Calculated properties

silver tetracyanoborate in No. 215 (-3% axial strain in the [001] direction) was studied in GGA-PBEsol, where its energy relative to the unstrained cell equals 0.386 meV/atom and its uniaxial stress, positive in tension equals -0.225 GPa.
hexagonal gallium(III) sulfide in No. 169 (+2% biaxial strain parallel to (11$\bar{2}$0), zero out-of-plane strain) was studied in r²SCAN, where its energy relative to the unstrained cell equals 5.472 meV/atom and its mean in-plane stress, positive in tension equals 1.911 GPa.
Within SCC-DFTB (tight binding), cubic diamond (carbon) ((110) in-plane biaxial strain of +2.4%) is found to have an energy relative to the unstrained cell of 26.95 meV/atom and a mean in-plane stress, positive in tension of 30.02 GPa.
1T-platinum disulfide (+0.75% shear, axes [1$\bar{1}$00] and [0001]) was studied in r2SCAN+D3(BJ), where its energy relative to the unstrained cell equals 0.091 meV/atom and its shear stress equals 0.203 GPa.
NiLaO$_2$ in No. 123 (-3% biaxial strain parallel to (100), zero out-of-plane strain) was studied in SevenNet-0 (machine-learned potential), where its energy relative to the unstrained cell equals 22.25 meV/atom and its mean in-plane stress, positive in tension equals -9.192 GPa.
Within Stillinger-Weber (force field), Zn$_2$HgCdSe$_4$ in No. 8 (-1% axial strain in the [100] direction) is found to have an energy relative to the unstrained cell of 0.597 meV/atom and a uniaxial stress, positive in tension of -0.773 GPa.
Within BLYP, Al$_3$YO$_6$ in No. 146 (+2.25% axial strain along [0001] at fixed cross-section) is found to have an energy relative to the unstrained cell of 4.178 meV/atom and a uniaxial stress, positive in tension of 5.893 GPa.
ZnCdMgS$_3$ in No. 156 (-3.6% biaxial strain parallel to (0001), zero out-of-plane strain) was studied in MACE-MPA-0 (machine-learned potential), where its energy relative to the unstrained cell equals 26.75 meV/atom and its mean in-plane stress, positive in tension equals -5.554 GPa.
Al$_2$GaAs$_3$ in No. 156 ((10$\bar{1}$0) in-plane biaxial strain of +1%) was studied in GGA-PBEsol, where its energy relative to the unstrained cell equals 1.956 meV/atom and its mean in-plane stress, positive in tension equals 1.407 GPa.
aluminum nitride in No. 225 ((110) in-plane biaxial strain of -3%) was studied in PBEsol+D3, where its energy relative to the unstrained cell equals 34.60 meV/atom and its mean in-plane stress, positive in tension equals -23.81 GPa.
silicon monosulfide in No. 36 (+3% biaxial strain parallel to (010), zero out-of-plane strain) was studied in PBEsol+D3(BJ), where its energy relative to the unstrained cell equals 14.28 meV/atom and its mean in-plane stress, positive in tension equals 3.737 GPa.
GaAl$_3$Fe$_2$ in No. 5 (+1% biaxial strain parallel to (001), zero out-of-plane strain) was studied in GGA-PBEsol, where its energy relative to the unstrained cell equals 2.767 meV/atom and its mean in-plane stress, positive in tension equals 3.438 GPa.